With PBE0-D3(BJ), we obtain for the gas-phase reaction Mn(Me-amd)2 + H2O → Mn(OH)(Me-amd) + HMe-amd (Me-amd: N,N'-dimethylacetamidinato) (remark: not checked against measurements) a ΔH(298 K) of reaction of 42.5 kJ mol⁻¹ and a ΔrS(298 K, 1 bar) of 37 J/(mol K).
With CCSD(T)//PBE0-D3(BJ), we obtain for the gas-phase reaction SeH(iBu) → SeH2 + Me2C=CH2 (remark: not checked against measurements) a ΔH(298 K) of reaction of 67.0 kJ mol⁻¹.